DFT results

cubic BiCoSe [P213, cubic] by DFT-r2SCAN -> Pugh's ratio B/G 1.42, speed of sound (longitudinal) 4.42 km/s, transverse sound velocity 2.66 km/s, mean sound velocity vm 2.94 km/s, Debye temperature θD 327 K, theoretical minimum κL 0.75 W/(m·K)
hexagonal CsDyS2 [P63/mmc, hexagonal] by r2SCAN+rVV10 -> B0 48 GPa
monoclinic GaSnF5 [C2/c, monoclinic] by DFT-r2SCAN -> hole effective mass at 2° from the c axis 1.7 m_e, hole effective mass along [010] 27 m_e
rhombohedral AmI3 [R-3, rhombohedral] by r2SCAN+rVV10 -> shortest Am–I distance 3.09 Å
trigonal Y2NiPt3Ga2 [P3m1, trigonal] by DFT-r2SCAN -> Ga 4s PDOS per atom integrated over occupied states 1.2, occupied Ga 4s band centre relative to EF -7.11 eV, Ga 4p PDOS per atom integrated over occupied states 2.3, occupied Ga 4p band centre relative to EF -3.49 eV
tetragonal La2MnRh3Ge4 [P-4m2, tetragonal] by DFT-r2SCAN -> N_5d(EF) of La in states/(eV·La atom) 0.67, N_4f(EF) of La in states/(eV·La atom) 0.089, N_3d(EF) of Mn in states/(eV·Mn atom) 0.51, N_4d(EF) of Rh in states/(eV·Rh atom) 0.58, N_4s(EF) of Ge in states/(eV·Ge atom) 0.030, N_4p(EF) of Ge in states/(eV·Ge atom) 0.44
tetragonal VW4Cr5 [P4/mmm, tetragonal] by DFT-r2SCAN -> ΔEf 0.1 eV atom⁻¹
Ta2Pd8Al [Immm] by DFT-r2SCAN -> shortest Pd–Al distance 2.38 Å, first-neighbor distance r(Pd–Pd) 2.68 Å, shortest Ta–Pd distance 2.71 Å
tetragonal Zr2Rh4Pt2B [I4/mmm, tetragonal] by DFT-r2SCAN -> N(EF) 0.55 per eV per atom
monoclinic CaY2PtO6 [P21/c, monoclinic] by DFT-r2SCAN -> E_coh (SOC) 6.03 eV atom⁻¹
trigonal AgPt2Se3 [P-3m1, trigonal] by DFT-r2SCAN -> me* 0.20 m_e
TlV3O6(SeO3)2 [P63] by DFT-r2SCAN -> rigidity modulus 21.1 GPa, elastic modulus (E) 52.6 GPa, Poisson's ratio ν 0.25, density ρ 4.64 g/cc, bulk modulus (K) 27.9 GPa, elastic anisotropy (universal index) 1.1